Computed values

PBEsol gives the point defect Ru(Ir) in La2MnIr3 [R-3m] (1 in 12) a density of states within about 0.4 eV of the Fermi level of 0.729 states/eV per atom, a spin polarisation near the Fermi level of -9.43 %, a net spin moment of the cell of 10.95 μB and a largest spin moment on one atom of 2.863 μB. r²SCAN predicts that the (101) surface of Pt4PdNi5 [P4/mmm] (10.6 Å film) has a mean distance to the nearest neighbour of 2.527 Å, a distance between the film's outermost nuclei of 10.03 Å and a shortest distance between two atoms of 2.349 Å. r²SCAN+SOC predicts that the neutral point defect Va(Cd) in Cd2HgZnS4 [Pmm2] (32-atom cell) has a computed widest gap near the Fermi level of 1.302 eV and a computed gap between filled and empty levels of 0.000 eV. HSE06 predicts that a (001)-oriented SrZnGa2 surface [Cmcm] (13.4 Å film) (remark: doubtful: it includes the strain energy of another functional's geometry) has a surface energy of 0.44 J/m2. OFR2 gives the (11-20) surface of Ni2CuAl5 [R3m] (5.6 Å film) (remark: doubtful) a density of states within about 0.2 eV of the Fermi level of 0.526 states/eV per atom. optB88-vdW predicts that Pb substituting for Mg in SrMgAu5 [I-4m2] (1 in 4) has a density of states within about 0.4 eV of the Fermi level of 0.331 states/eV per atom. HSE06 predicts that Cr substituting for W (site 3 of 3) in Ta6W5Al [C2/m] (1 in 10) has a density of states within about 0.4 eV of the Fermi level of 0.577 states/eV per atom. r²SCAN+rVV10 gives a (100)-oriented Rh4CoNi5 surface [C2/m] (6.4 Å film) a net moment of 1.15 μB/atom. PBEsol gives a (001)-oriented TaRh2 surface [I4_1/amd] (17.9 Å film) a work function of 4.82 eV. LDA gives the (100) surface of SrPdAuSn2 [P4/nmm] (4.7 Å film) (remark: doubtful: it includes the strain energy of another functional's geometry) a surface energy of 0.99 J/m2. LDA predicts that MgFeIr2 [Fm-3m] has a net moment of 1.01 μB/atom. LDA gives a (0001)-oriented PtCu3 surface [P6_3/mmc] (6.3 Å film) a density of states within about 0.2 eV of the Fermi level of 0.413 states/eV per atom. optPBE-vdW predicts that a (101)-oriented Y4Sc3 surface [I4/mmm] (3.4 Å film) has a work function of 3.17 eV. PBEsol predicts that Rb2Li4Ac2Bi3Sb [Cm] (remark: doubtful) has a static permittivity of 20.5. HISS gives the neutral point defect Va(Pt) (site 3 of 3) in Pt3In [C2/m] (32-atom cell) a density of states within about 0.4 eV of the Fermi level of 0.405 states/eV per atom. r²SCAN predicts that a (100)-oriented HfNi7As2 surface [I4/mmm] (7.4 Å film) has a mean distance to the nearest neighbour of 2.346 Å, a distance between the film's outermost nuclei of 6.100 Å and a shortest distance between two atoms of 2.260 Å.